H-terminated 4H-SiC(0001) with bilayer steps, reaction NH2(g) + H* → NH3(g) (abstraction by a radical) at a surface C atom at a step's edge, slab model with a 2.62 nm² lateral cell by ωB97M-V//r2SCAN+rVV10 with a CCSD(T) cluster correction (remark: not checked against measurements) -> E_ads before reaction (negative = bound) -0.23 eV, reaction energy after desorption of the gaseous product, relative to the separated reactants -0.29 eV, ΔE_rxn from the separated reactants to the adsorbed products, prior to desorption -0.55 eV, E_des of the gaseous product 0.26 eV
otherwise H-passivated Si(001)-2×1 surface with non-rebonded SB steps, reaction Cl* + H* → HCl(g) (recombinative desorption) at two neighbouring atoms of a step's edge (Ge-Cl and Ge-H), slab model with a 4.73 nm² lateral cell by transition-state theory on rev-vdW-DF2//r2SCAN+rVV10 (remark: r2SCAN+rVV10 missed its lab check on barriers; a spin crossing wasn't calculated; a state with two lone dangling bonds may have a lower, spin-polarized form; the products lie above the transition state; the saddle may be that of another motion) -> log10 of k in 1/s for the activated step at a temperature of 400 °C -0.6, log10 of k in 1/s for the activated step at a temperature of 600 °C 2.8, log10 of k in 1/s for the activated step at a temperature of 800 °C 4.9, log10 of k in 1/s for the activated step at a temperature of 1000 °C 6.4
Ru (space group P63/mmc, #194), P_Ru at the unstable stacking fault along the 1/3[1-100] slip path on (0001) by PBEsol on r2SCAN geometries (remark: not checked against measurements) -> segregation energy at the site closest to the fault plane (negative = bound) -0.654 eV
gaseous CuCp(C2H4)⁺, doublet, cation of: (cyclopentadienyl)(ethylene)copper by ωB97X-D3(BJ) -> smallest copper–carbon internuclear separation (central atom to ligand) 2.103 Å, maximum centre-to-ligand Cu–C distance 2.265 Å, C2H4-Cu-Cp angle 179 degrees
Al7BN8 (space group Cm, #8), Sb-for-Al substitution, alloy with ordered site occupancy, 4b crystallographic site with 4 adjacent nitrogen atoms, 1.90 Å away on average by r2SCAN meta-GGA -> Q_Bader(Sb), q = +2 2.36 e, Q_Bader(Sb), q = +1 1.85 e, Q_Bader(Sb), q = 0 1.44 e, Q_Bader(Sb), q = -2 0.32 e, Q_Bader(Sb), q = -3 -0.27 e
amorphous LaAlO3 with one added Al atom, charge state q = +1, lowest-energy site per supercell, averaged over supercells by r2SCAN meta-GGA (remark: a learned potential made the glass) -> total magnetic moment 0 μ_B
H-covered Ge(100) at 4.7 H atoms/nm², starting from the clean p(2×2) buckled-dimer surface, reaction 1/2 H2(g) → H(surface), periodic surface cell, 1.28 nm² in area by HSE06//r2SCAN+rVV10 (remark: r2SCAN+rVV10 missed its lab check on metals) -> mean energy of reaction for building up this coverage from zero -0.63 eV, interval-averaged reaction energy (coverage from 3.1/nm² to the current coverage) -0.69 eV
adsorbate-free W (110) facet, C atom (in C6H5S; bonded to 2 C and S, and to W of the surface) of reacted PhSH (split into C6H5S (on W) and H (on W)), adsorption density 0.88 nm⁻² by r2SCAN ΔSCF on r2SCAN+rVV10 geometries (remark: its lab check passed, but had no case like this; other products may be lower) -> C 1s BE (vs. EF, one-point calibration to experiment) 284.37 eV